Computed values

RPBE at r2SCAN's lattice run on monoclinic ZrO2 [P21/c, no. 14], Hf_Zr-Si_Zr pair, q = 0, point group C1 (remark: the structure may be metastable in r2SCAN) finished: mean separation of the defect's silicon atom from 3 neighbouring oxygen atoms = 1.674 Å
DFT (r2SCAN) run on ferroelectric orthorhombic HfO2, Si_Hf-Si_Hf pair, q = -2, point group C1 finished: average Si–O bond length (3 bonds) for the defect Si atom closer to its nearest O = 1.658 Å, average Si–O bond length (3 bonds) for the defect Si atom farther from its nearest O = 1.662 Å, total spin moment m_spin = 0 Bohr magnetons